First-principles data

VPd6Sb (P4/mmm) by r2SCAN meta-GGA => Pd–Pd nearest-neighbor distance 2.74 angstrom, distance between the nearest vanadium and palladium atoms 2.74 angstrom, distance between the nearest palladium and antimony atoms 2.80 angstrom
Ti5Al2C2N (R-3m) by r2SCAN meta-GGA => distance between the nearest titanium and carbon atoms 2.07 angstrom, distance between the nearest titanium and nitrogen atoms 2.09 angstrom, distance between the nearest titanium and aluminum atoms 2.84 angstrom
NbBrCl3 (C2/m) by r2SCAN+rVV10 => distance between the nearest niobium and chlorine atoms 2.31 angstrom, distance between the nearest niobium and bromine atoms 2.56 angstrom
BiAgCs4 (C2/c) by r2SCAN meta-GGA => Ag–Ag nearest-neighbor distance 3.50 angstrom, distance between the nearest cesium and silver atoms 3.76 angstrom, distance between the nearest cesium and bismuth atoms 3.93 angstrom
TiHfGe2O8 (I-4m2) by r2SCAN meta-GGA => distance between the nearest germanium and oxygen atoms 1.73 angstrom, distance between the nearest titanium and oxygen atoms 2.02 angstrom, distance between the nearest hafnium and oxygen atoms 2.07 angstrom
Au4Cu5Pd (P4/mmm) by r2SCAN meta-GGA => distance between the nearest palladium and copper atoms 2.59 angstrom, distance between the nearest copper and gold atoms 2.67 angstrom
Sc9S2 (Cmc21) by r2SCAN meta-GGA => distance between the nearest scandium and sulfur atoms 2.68 angstrom, Sc–Sc nearest-neighbor distance 2.99 angstrom
ZnSnTeO6 (P-31c) by r2SCAN meta-GGA => distance between the nearest tellurium and oxygen atoms 1.94 angstrom, distance between the nearest tin and oxygen atoms 2.06 angstrom, distance between the nearest zinc and oxygen atoms 2.17 angstrom
Ir7Ni2Sr3 (R-3m) by r2SCAN meta-GGA => distance between the nearest nickel and iridium atoms 2.50 angstrom, Ir–Ir nearest-neighbor distance 2.66 angstrom, distance between the nearest strontium and nickel atoms 3.09 angstrom, distance between the nearest strontium and iridium atoms 3.14 angstrom
Au6BaGe2 (P4/mmm) by r2SCAN meta-GGA => distance between the nearest gold and germanium atoms 2.62 angstrom, Au–Au nearest-neighbor distance 2.89 angstrom, distance between the nearest barium and gold atoms 3.46 angstrom
Ga4Pt2CaBa (Amm2) by r2SCAN meta-GGA => distance between the nearest platinum and gallium atoms 2.55 angstrom, distance between the nearest calcium and platinum atoms 3.06 angstrom, distance between the nearest barium and platinum atoms 3.07 angstrom
La2Te4SeS (Amm2) by r2SCAN+rVV10 => distance between the nearest lanthanum and sulfur atoms 2.94 angstrom, distance between the nearest lanthanum and selenium atoms 2.98 angstrom, Te–Te nearest-neighbor distance 3.03 angstrom
Ru3PuB2 (P6/mmm) by r2SCAN meta-GGA => distance between the nearest ruthenium and boron atoms 2.18 angstrom, Pu–Pu nearest-neighbor distance 2.95 angstrom
TlSr3Li2 (P-3m1) by r2SCAN meta-GGA => distance between the nearest lithium and strontium atoms 3.46 angstrom, distance between the nearest strontium and thallium atoms 3.50 angstrom
AuAgLa2Ge2 (P3m1) by r2SCAN meta-GGA => distance between the nearest silver and germanium atoms 2.63 angstrom, distance between the nearest gold and germanium atoms 2.63 angstrom, distance between the nearest lanthanum and germanium atoms 3.17 angstrom
AgBaF5 (C2/c) by r2SCAN meta-GGA => distance between the nearest silver and fluorine atoms 1.93 angstrom, distance between the nearest barium and fluorine atoms 2.67 angstrom
LaY2Ru2 (P4/mbm) by r2SCAN meta-GGA => distance between the nearest yttrium and ruthenium atoms 2.89 angstrom, distance between the nearest lanthanum and ruthenium atoms 3.04 angstrom
Sn4Ir4La3 (I-43m) by r2SCAN meta-GGA => distance between the nearest iridium and tin atoms 2.54 angstrom, distance between the nearest lanthanum and tin atoms 3.32 angstrom
Ba4GdTc3O12 (C2/m) by r2SCAN meta-GGA => distance between the nearest technetium and oxygen atoms 1.90 angstrom, distance between the nearest gadolinium and oxygen atoms 2.24 angstrom, distance between the nearest barium and oxygen atoms 2.71 angstrom
TlLiKBr3 (P21/m) by r2SCAN+rVV10 => distance between the nearest lithium and bromine atoms 2.45 angstrom, distance between the nearest thallium and bromine atoms 3.08 angstrom, distance between the nearest potassium and bromine atoms 3.23 angstrom
AgC4PN4F2 (Pbcm) by r2SCAN meta-GGA => distance between the nearest carbon and nitrogen atoms 1.15 angstrom, distance between the nearest phosphorus and fluorine atoms 1.60 angstrom, distance between the nearest silver and nitrogen atoms 2.22 angstrom
MgH2F4 (Fddd) by r2SCAN meta-GGA => distance between the nearest hydrogen and fluorine atoms 1.14 angstrom, distance between the nearest magnesium and fluorine atoms 2.05 angstrom
Ir6Fe5Cr (Immm) by r2SCAN meta-GGA => distance between the nearest iron and iridium atoms 2.59 angstrom, distance between the nearest chromium and iridium atoms 2.63 angstrom
GaTi5S8 (Cm) by r2SCAN meta-GGA => distance between the nearest titanium and sulfur atoms 2.38 angstrom, distance between the nearest gallium and sulfur atoms 2.82 angstrom